With HSE06, we obtain for a neutral missing Cr atom in CrO3 (chromium(VI) oxide) (No. 40) (32-atom cell) (remark: doubtful) a computed max. energy gap near E_F of 2.205 eV, a computed HOMO-LUMO gap of 2.205 eV, a cell spin magnetic moment of 0.000 μ_B and a max. atomic spin moment m_s of 0.795 μ_B. Measurements on undoped CrO3 (Ama2) find an optical gap of 2.0 eV.

With HSE06@PBE, we obtain for a C substitutional on N in alpha-LiH2N (12.5% C) a computed max. energy gap near E_F of 3.196 eV, a computed HOMO-LUMO gap of 3.196 eV, a cell spin magnetic moment of 1 μ_B and a max. atomic spin moment m_s of 0.255 μ_B.